DFT results

* β-FeP4 (space group C2/c), (010) surface, ending in FeP2 over 2 P: r2SCAN work function φ 5.14 eV
* CrMnAl (space group I4mm), (101) surface, ending in Mn over Al: r2SCAN work function φ 3.85 eV